Ce(PO4)Cl (C2/m, #12) by r2SCAN shifted to the HSE06 gap → refractive index at 589 nm (along b) 2.15, refractive index at 589 nm (at 5° from c) 2.50, refractive index at 589 nm (nearly perpendicular to the bc plane) 2.68